DFT results

Compound, Space group, Theory, Remark, Result
Al₃As₄K₆Li₃Sb₂, C2/c, r2SCAN+rVV10, -, formation energy -0.75 eV/atom
BCo₁₂Ir₁₇Mn₃, P3m1, r2SCAN meta-GGA, the magnetic order is undecided, magnetic moment 0.00 μB/atom
Ni9O10, C2/m, r2SCAN+U, -, largest atomic moment 1.67 μB; magnetisation 0.00 T; size of the spin polarisation at Fermi level 100 %; lead of parallel spins over the best other order -61 meV per magnetic atom
SSe₃Si₂, P2₁, HSE06 hybrid DFT, -, theoretical least direct gap 3.50 eV